Computed values

B3LYP-D4/C-PCM with no outer waters run on [Ce(NO2)(H2O)7]2+ in water, distorted capped square antiprismatic, doublet, ligand bound by 2 O; ligand, in any protonation state: nitrite finished: shortest Ce–O(ligand) bond length = 2.648 Å, longest Ce–O_L distance = 2.711 Å, shortest Ce–Ow bond distance = 2.572 Å, longest Ce–OH2 bond length = 2.605 Å
CCSD(T)//ωB97X-D3(BJ) run on gas-phase dissociative ionization e⁻ + ZnMe2(NHMe2) → ZnMe(NHMe2)⁺ + CH3 + 2 e⁻ (remark: not checked against measurements) finished: thermochemical onset at 0 K = 7.92 eV
LDA run on polar orthorhombic (Pca21) HfO2 with Y on 6.25% of the cation sites and compensating vacancies on 1.56% of the O sites, (001) thin film, in-plane biaxial strain 0%, one Hf30Y2O63 quasirandom supercell, homogeneous ferroelectric switching along the polar/spacer layer-exchange path (remark: not checked against measurements) finished: E_reversed − E_initial (dopants fixed in place) = 18.4 meV per formula unit, spontaneous polarisation along c, taken as half the switched charge = 51.5 μC/cm²
HSE06 run on sphalerite-type CdTe, substitutional Re impurity at the Cd site, spin-polarized, total moment 4 μB at charge state +1 and 5 μB at charge state 0, not the lowest-energy structure but a metastable one at charge state +1 (remark: such values missed their lab check) finished: PL band width W(0 K) for electron capture by the +1 state = 0.13 eV, photoluminescence linewidth at 0 K for recombination of a valence-band hole with the defect in charge state 0 = 0.11 eV